Compound & Symmetry & System & Theory & Remark & E$_{surf}$ [J/m^2] \\
\hline
TiTaCoAl$_{3}$ (010) surface & Amm2, No. 38 & 3.7 Å thick film & r²SCAN & - & 2.0 \\
C40 NbSi$_{2}$ (0001) surface & - & 4.4 Å thick film & PBEsol & - & 2.4 \\
VMoH (010) surface & Cm, No. 8 & 4.7 Å thick film & SevenNet-0 (machine-learned potential) & - & 2.5 \\
Fe$_{2}$Co (100) surface & Fmmm, No. 69 & 4.2 Å thick film & PBEsol & - & 3.0 \\
orthorhombic PtGe (100) surface & - & 8.6 Å thick film & PBEsol & - & 1.6 \\
HfGeO$_{4}$ (001) surface & I4$_{1}$/a, No. 88 & 7.9 Å thick film & MACE-MPA-0 (machine-learned potential) & - & 0.9 \\
CoFe (110) surface & Pm-3m, No. 221 & 11.7 Å thick film & LDA & - & 2.8 \\
IrCu (11-20) surface & P-6m2, No. 187 & 4.0 Å thick film & LDA & doubtful: it includes the strain energy of another functional's geometry & 2.9 \\